{"compound": "Ti4CuGa", "space_group": "No. 65", "method": "DFT (r2SCAN)", "Ga quadrupolar coupling constant CQ (absolute value) [MHz]": 1.46, "Ga NQR frequency ν_NQR (highest line) [MHz]": 0.738}
{"compound": "SrVO3Cl", "space_group": "No. 62", "method": "DFT (r2SCAN)", "mean Sr Bader volume [Å³]": 17.1, "mean V Bader volume [Å³]": 6.9, "mean O Bader volume [Å³]": 13.9, "mean Cl Bader volume [Å³]": 26.8}
{"compound": "PrNdO2S", "space_group": "No. 156", "method": "DFT (r2SCAN)", "ΔEf [eV per atom]": -3.35}
{"compound": "Sr2NpZrO6", "space_group": "C2/m", "method": "r²SCAN+U", "main component Vzz of the EFG tensor at Sr [×10²¹ V/m²]": -5.86, "Sr-site field-gradient asymmetry parameter": 0.57, "Sr quadrupolar coupling constant CQ (absolute value) [MHz]": 43.2, "Sr NQR frequency ν_NQR (highest line) [MHz]": 7.01, "main component Vzz of the EFG tensor at Zr [×10²¹ V/m²]": -2.36, "Zr-site field-gradient asymmetry parameter": 0.01}
{"compound": "LiY6Al5", "space_group": "No. 65", "method": "DFT (r2SCAN)", "reflectance trough wavelength [nm]": 400, "reflectance at the local minimum of the reflection spectrum [%]": 54}
{"compound": "CaNi2(AsO4)2", "space_group": "No. 148", "method": "r²SCAN+U", "total magnetic moment per atom [Bohr magnetons per atom]": 0.00}
{"compound": "NaTlBaCl6", "space_group": "No. 149", "method": "r²SCAN with spin–orbit coupling", "hole-band spin splitting [meV]": 13, "spin-orbit-induced spin splitting in the conduction band [meV]": 0.00}
{"compound": "La5Sn11", "space_group": "Immm", "method": "DFT (r2SCAN)", "calculated Eg (with SOC) [eV]": 0.00}
{"compound": "Ag2NiF6", "space_group": "P42/mnm", "method": "r²SCAN+U", "density of states at the Fermi level [per eV per atom]": 0.052}
{"compound": "AuIn2", "space_group": "C2/m", "method": "DFT (r2SCAN)", "density of states at the Fermi level [per eV per atom]": 0.31}
{"compound": "AuPF6", "space_group": "No. 225", "method": "DFT (r2SCAN)", "density of states effective mass for electrons [m_0]": 0.73, "300 K effective density of conduction-band states NC [cm^-3]": 1.6e+19, "effective mass of holes [m_0]": 6.9, "hole density-of-states effective mass [m_0]": 21, "300 K effective density of valence-band states NV [cm^-3]": 2.5e+21, "splitting of the top two valence bands [eV]": 0.00}
{"compound": "Ni3Pd3Pt2", "space_group": "No. 71", "method": "DFT (r2SCAN)", "DOS at EF with SOC [per eV per atom]": 1.26}